{"compound": "HgTe4", "space_group": "P3121", "method": "r²SCAN+rVV10", "magnetic moment [μ_B/atom]": 0.00}
{"compound": "Y3PS3", "space_group": "R3c", "method": "r2SCAN meta-GGA", "magnetic moment [μ_B/atom]": 0.00}
{"compound": "CaCu2Au3", "space_group": "P6/mmm", "method": "r2SCAN meta-GGA", "magnetic moment [μ_B/atom]": 0.00}
{"compound": "CaCo2Cu2", "space_group": "I4/mmm", "method": "r2SCAN meta-GGA", "magnetic moment [μ_B/atom]": 0.69}
{"compound": "Cs4Pd", "space_group": "P-6m2", "method": "r²SCAN+rVV10", "remark": "the magnetic order is undecided", "magnetic moment [μ_B/atom]": 0.08}
{"compound": "ScTeCl", "space_group": "Pmmn", "method": "optB86b-vdW", "magnetic moment [μ_B/atom]": 0.00}
{"compound": "Nd2SnS4", "space_group": "I-42d", "method": "r2SCAN meta-GGA", "remark": "4f moments left out", "magnetic moment [μ_B/atom]": 0.00}
{"compound": "LiAg3Si2O6", "space_group": "C2/m", "method": "r²SCAN+rVV10", "magnetic moment [μ_B/atom]": 0.00}
{"compound": "half-Heusler NbCoSb", "method": "r2SCAN meta-GGA", "magnetic moment [μ_B/atom]": 0.33}
{"compound": "Mg3InB5", "space_group": "P-3m1", "method": "r2SCAN meta-GGA", "magnetic moment [μ_B/atom]": 0.00}
{"compound": "YV(BO3)2", "space_group": "R-3", "method": "r2SCAN meta-GGA", "remark": "the magnetic order is undecided", "magnetic moment [μ_B/atom]": 0.20}
{"compound": "Mo4C15O4N3Cl8", "space_group": "Amm2", "method": "r²SCAN+rVV10", "magnetic moment [μ_B/atom]": 0.00}